## hydroxylated m-HfO2(-111) with terminal and bridging OH coverages of 2.3 and 2.3 nm⁻², C atom (in C3H5O2; bonded to 2 H and 2 C) of reacted EtCOOH (split into C3H5O2 (on Hf) and H (on O)), adsorption density 0.76 nm⁻²
HSE06 ΔSCF on r²SCAN+rVV10 geometries results
remark: its lab check passed, but had no case like this; other products may be lower
core-level C 1s binding energy (from the vacuum level of the adsorbate-free surface, calibrated to one measured line): 290.66 eV

## α-cristobalite SiO2(101) with 4.9 single silanols per nm², C atom (in C8H23HfN4; bonded to 2 H, N and C; one of 2 alike) of the adsorbed product of the step O-Hf(NEtMe)3* + Me2NNH2 → O-Hf(NEtMe)2(NHNMe2)* + HNEtMe (earlier: Hf(NEtMe)4 binds at O-H and loses NEtMe as HNEtMe), coverage 0.61 per nm²
HSE06 ΔSCF on r²SCAN+rVV10 geometries results
remark: its lab check passed, but had no case like this; the product may have lower forms
core-level C 1s binding energy (from the vacuum level of the adsorbate-free surface, calibrated to one measured line): 290.55 eV

## bare Pnma-NiSi(010) (shortest cell edge along b), C atom (bonded to 3 H and C) of intact adsorbed Pt(MeCp)Me3, adsorption density 0.89 nm⁻²
PBEsol ΔSCF on r²SCAN+rVV10 geometries results
remark: its lab check passed, but had no case like this; the thin slab distorts; the surface is metastable, as it has a lower form; partly dissociated, with a bond stretched by over 18%; at best metastable, as a reacted form is lower; a charge-transfer final state, so the main line may lie higher
core-level C 1s binding energy (from the Fermi level, calibrated to one measured line): 285.20 eV

## clean RuAl(110) surface, C atom (in C4H10AlO; bonded to 3 H and Al) of reacted AlMe2(OiPr) (split into C4H10AlO (on Al and Ru) and CH3 (on Ru)), adsorption density 1.00 nm⁻²
RPBE ΔSCF on r²SCAN+rVV10 geometries results
remark: its lab check passed, but had no case like this; other products may be lower; the hole is probably overscreened in this small cell
core-level C 1s binding energy (from the Fermi level, calibrated to one measured line): 283.68 eV

## clean α-Al2O3(0001) slab, C atom (in C2H5Zn; bonded to 2 H, C and Zn) of reacted ZnEt2 (split into C2H5Zn (on O) and C2H5 (on Al)), adsorption density 0.73 nm⁻²
PBEsol ΔSCF on r²SCAN+rVV10 geometries results
remark: its lab check passed, but had no case like this; other products may be lower
core-level C 1s binding energy (from the vacuum level of the adsorbate-free surface, calibrated to one measured line): 288.97 eV

## bare (100)-oriented silicon surface with asymmetric dimers in a primitive (2×2) pattern, C atom (bonded to 2 H and C, and to Si of the surface; one of 2 alike) of intact adsorbed C2H4, adsorption density 0.85 nm⁻²
PBEsol ΔSCF on r²SCAN+rVV10 geometries results
core-level C 1s binding energy (from the vacuum level of the adsorbate-free surface, calibrated to one measured line): 288.93 eV

## bare W(110), C atom (in C6H6N; bonded to N and 2 C, and to W of the surface) of the adsorbed product of the step aniline → NHPh* + H* (aniline dissociates at a bond to H), coverage 0.88 per nm²
r²SCAN ΔSCF on r²SCAN+rVV10 geometries results
remark: its lab check passed, but had no case like this; the product may have lower forms
core-level C 1s binding energy (from the Fermi level, calibrated to one measured line): 285.33 eV

## clean NiAl(110) surface, C atom (bonded to 3 H and C) of intact adsorbed EtSH, adsorption density 1.08 nm⁻²
PBEsol ΔSCF on r²SCAN+rVV10 geometries results
remark: its lab check passed, but had no case like this; the hole is probably overscreened in this small cell; a charge-transfer final state, so the main line may lie higher
core-level C 1s binding energy (from the Fermi level, calibrated to one measured line): 285.84 eV

## ZrO2(-111) (monoclinic, hydroxylated, bridging OH at 4.5 nm⁻²), C atom (in C4H10O3P; bonded to 3 H and C) of reacted BuPO3H2 (split into C4H10O3P (on Zr) and H (on O)), adsorption density 0.75 nm⁻²
r²SCAN ΔSCF on r²SCAN+rVV10 geometries results
remark: its lab check passed, but had no case like this; other products may be lower
core-level C 1s binding energy (from the vacuum level of the adsorbate-free surface, calibrated to one measured line): 289.70 eV

## clean Ir(111) surface, C atom (in C9H17N2Zr; bonded to 3 H and N; one of 4 alike) of reacted ZrCp(NMe2)3 (split into C9H17N2Zr (on Ir) and C2H6N (on Ir)), adsorption density 0.98 nm⁻²
RPBE ΔSCF on r²SCAN+rVV10 geometries results
remark: its lab check passed, but had no case like this; other products may be lower
core-level C 1s binding energy (from the Fermi level, calibrated to one measured line): 285.17 eV

## half-monolayer (2×1) phase of O in triply coordinated sites on Mo(110), C atom (in C4H9S; bonded to 2 H, C and S) of reacted BuSH (split into C4H9S (on Mo) and H (on Mo)), adsorption density 0.89 nm⁻²
PBEsol ΔSCF on r²SCAN+rVV10 geometries results
remark: its lab check passed, but had no case like this; other products may be lower
core-level C 1s binding energy (from the Fermi level, calibrated to one measured line): 284.67 eV

## gaseous N,N'-diisopropylformamidine (HiPr-fmd), C atom (bonded to H, N and 2 C; C-N 1.45 Å, C-C 1.52 to 1.53 Å), single molecule in vacuum
r²SCAN ΔSCF on r²SCAN+rVV10 geometries results
core-level C 1s binding energy (from the vacuum level, calibrated to one measured line): 290.91 eV
core-level C 1s binding-energy shift (relative to C bonded to 4 H in gaseous CH4): 0.07 eV
initial-state part of the C 1s shift (relative to C bonded to 4 H in gaseous CH4): 1.14 eV
final-state (screening) part of the C 1s shift (relative to C bonded to 4 H in gaseous CH4): -1.07 eV

## bare C54-phase TiSi2(001), C atom (bonded to 3 H and O) of intact adsorbed MeOH, adsorption density 0.64 nm⁻²
r²SCAN ΔSCF on r²SCAN+rVV10 geometries results
remark: its lab check passed, but had no case like this; the thin slab distorts; the surface is metastable, as it has a lower form
core-level C 1s binding energy (from the Fermi level, calibrated to one measured line): 287.43 eV

## clean Ru(0001) surface, C atom (in C8H10ORu; bonded to 3 H and C) of reacted RuCpEt(CO)2 (split into C8H10ORu (on Ru) and CO (on Ru)), adsorption density 0.99 nm⁻²
r²SCAN ΔSCF on r²SCAN+rVV10 geometries results
remark: its lab check passed, but had no case like this; other products may be lower
core-level C 1s binding energy (from the Fermi level, calibrated to one measured line): 284.38 eV

## wurtzite (B4) ZnO with a bare (10-10) surface, C atom (in C2H6N; bonded to 3 H and N; one of 4 alike) of the adsorbed product of the step Hf(NMe2)3* → Hf(NMe2)2* + NMe2* (earlier: Hf(NMe2)4 dissociates at its bond to NMe2), adsorption density 0.75 nm⁻²
PBEsol ΔSCF on r²SCAN+rVV10 geometries results
remark: its lab check passed, but had no case like this; the product may have lower forms
core-level C 1s binding energy (from the vacuum level of the adsorbate-free surface, calibrated to one measured line): 290.55 eV

## clean Al(111) surface, C atom (in C2H5Zn; bonded to 3 H and C) of reacted ZnEt2 (split into C2H5Zn (on Al) and C2H5 (on Al)), adsorption density 0.91 nm⁻²
r²SCAN ΔSCF on r²SCAN+rVV10 geometries results
remark: its lab check passed, but had no case like this; other products may be lower; a charge-transfer final state, so the main line may lie higher
core-level C 1s binding energy (from the Fermi level, calibrated to one measured line): 284.54 eV